Simulation summary

We ran DFT (r2SCAN) on the (11-1) face of BaBiHf7O16 (barium bismuth hafnium oxide) (#1) (remark: may be polar) and found that its surface energy is 0.94 J/m2.